According to r2SCAN with HSE06's shift, hafnium silicon oxide glass (Hf<sub>0.78</sub>Si<sub>0.22</sub>O<sub>2</sub>) (remark: a learned potential made the glass) has a calculated optical band gap E<sub>g</sub> from the Tauc plot of 5.68 eV and a n(633 nm) of 1.944. According to r2SCAN with HSE06's shift, silicon titanium aluminum oxide glass (Ti/(Si+Ti+Al) = 0.15, Al/(Si+Ti+Al) = 0.05) (remark: a learned potential made the glass) has a calculated optical band gap E<sub>g</sub> from the Tauc plot of 4.87 eV and a n(633 nm) of 1.559. According to r2SCAN with HSE06's shift, amorphous Zr58Ti42 oxide (remark: a learned potential made the glass) has a calculated optical band gap E<sub>g</sub> from the Tauc plot of 4.23 eV and a n(633 nm) of 2.314. At the r2SCAN with HSE06's shift level, amorphous Si91P9 oxide (remark: a learned potential made the glass) shows a calculated optical band gap E<sub>g</sub> from the Tauc plot of 7.76 eV and a n(633 nm) of 1.476. According to r2SCAN with HSE06's shift, germanium hafnium oxide glass (Hf/(Ge+Hf) = 0.47) (remark: a learned potential made the glass) has a calculated optical band gap E<sub>g</sub> from the Tauc plot of 5.00 eV and a n(633 nm) of 1.889. According to r2SCAN with HSE06's shift, As–Sb–Se–S glass (42 at.% As, 7 at.% Sb, 13 at.% Se and 38 at.% S) (remark: a learned potential made the glass; this method failed a lab check: Tauc gap, between like materials) has a calculated optical band gap E<sub>g</sub> from the Tauc plot of 1.51 eV. At the r2SCAN with HSE06's shift level, Ga–Sb–Te glass (19 at.% Ga, 28 at.% Sb and 53 at.% Te) (remark: a learned potential made the glass; this method failed a lab check: Tauc gap, between like materials) shows a calculated optical band gap E<sub>g</sub> from the Tauc plot of 0.721 eV. At the r2SCAN with HSE06's shift level, Ge–As–Te glass (24 at.% Ge, 12 at.% As and 64 at.% Te) (remark: a learned potential made the glass; this method failed a lab check: Tauc gap, between like materials) shows a calculated optical band gap E<sub>g</sub> from the Tauc plot of 0.594 eV. At the r2SCAN with HSE06's shift level, Hf-Y-Si-O-N glass (cation ratio Hf:Y:Si = 66:21:13, N/(N+O) = 0.33) (remark: a learned potential made the glass) shows a calculated optical band gap E<sub>g</sub> from the Tauc plot of 3.84 eV and a n(633 nm) of 2.208. At the r2SCAN with HSE06's shift level, HfZrAlO<sub>x</sub> glass (Hf:Zr:Al = 66:22:12) (remark: a learned potential made the glass) shows a calculated optical band gap E<sub>g</sub> from the Tauc plot of 5.26 eV and a n(633 nm) of 2.101. At the r2SCAN with HSE06's shift level, TiNbTaO<sub>x</sub> glass (Ti:Nb:Ta = 63:30:7) (remark: a learned potential made the glass) shows a calculated optical band gap E<sub>g</sub> from the Tauc plot of 4.05 eV and a n(633 nm) of 2.358. According to r2SCAN with HSE06's shift, amorphous Sn52In35Zr13 oxide (remark: a learned potential made the glass) has a calculated optical band gap E<sub>g</sub> from the Tauc plot of 2.58 eV and a n(633 nm) of 2.089.